{"formula": "RbFeF3", "sg": "Cmmm", "xc": "r²SCAN+U and HSE06", "ωLO,max [cm^-1]": 496}